amorphous HfO2, one triplet O2 molecule, at one cell's bottleneck, in a ring of 4 Hf and 4 O atoms, centred 1.64 Å from the nearest atom of the undisturbed glass, closest contact O to O 2.11 Å
functional: r2SCAN on r2SCAN+rVV10 geometries
remark: not checked against measurements; a learned potential made the glass; bonds of the glass change; the search can miss sites where the gas takes an electron or reacts; for the intact gas, which may also react with the glass; the gas is partly an ion, which semilocal DFT favours; some of the gas's spin passes to the glass; a lower path may be missing
permeation barrier (highest point on the lowest-barrier path through the glass, relative to the free gas): 3.34 eV
diffusion barrier (highest point on the lowest-barrier path through the glass, relative to the lowest-energy site): 2.10 eV

In2O3 in the amorphous phase, O atom (bonded to 3 In; 3.13 Å from the defect) at an O vacancy (charge +2; the missing O was bonded to 3 In; nearest metals In at 2.1 Å, In at 2.2 Å, In at 2.4 Å, In at 2.8 Å and In at 3.3 Å)
functional: r²SCAN
remark: such values missed their lab check; a learned potential made the glass
¹⁷O quadrupolar coupling constant C_Q: 6.68 MHz
asymmetry parameter η of the electric field gradient tensor: 0.35

rhombohedral Bi2Se3 (R-3m), Te on Se's site, on the 6c site with 3 Bi neighbours at a mean 2.85 Å
functional: r2SCAN+rVV10 with HSE06 band edges
remark: this method missed its lab check
only stable charge state q: 0.00 e

the reaction N2H4* → 2 NH2* on Ru(10-15) precovered with 1.2 dmpd per nm², 1.69 nm² cell, dmpd: 2,4-dimethylpentadienyl
functional: harmonic transition-state theory on optB88-vdW//rev-vdW-DF2
remark: the same calculation in rev-vdW-DF2 missed its lab check on clean surfaces' barriers; any barrier to entering the layer is left out
log₁₀ of the reaction probability per gas-surface collision at 300 °C, without blocking by the layer: 0.0

Zr substituting for W in amorphous W2C, mean value over the sites sampled
functional: r²SCAN
remark: not checked against measurements; a learned potential made the glass
site-substitution energy against elemental bulk Zr and W: -1.25 eV

IrO2 (P42/mnm), dissolved Sb, rich limits set by the pure elements or spontaneous vacancies, ignoring other compounds
functional: RPBE on r2SCAN geometries
remark: not checked against measurements; this route is in doubt
activation energy for interstitial diffusion at equilibrium under Ir-rich conditions, referenced to the most stable site: 6.81 eV
activation energy for interstitial diffusion at equilibrium under O-rich conditions, referenced to the most stable site: 8.63 eV

non-crystalline Ga-Zn oxide of metal composition Ga:Zn = 1:5, O atom (bonded to 2 Ga and 2 Zn at 1.87 to 2.21 Å), defect-free, melt-quenched sample 6
functional: r²SCAN
remark: such values missed their lab check; a learned potential made the glass
¹⁷O quadrupolar coupling constant C_Q: -1.91 MHz
asymmetry parameter η of the electric field gradient tensor: 0.19

GaF3(01-12) (5-fold-coordinated site), ligand transfer F* + NbCl5 → Cl* + NbFCl4, which hands Cl to a top Ga atom (originally bonded to 5 F), simulation cell with a 2.01 nm² cross-section parallel to the surface
functional: ωB97M-V//r2SCAN+rVV10
remark: not checked against measurements; the ligand ends on another atom
energy change from the most tightly bound state found to the separated products: 1.89 eV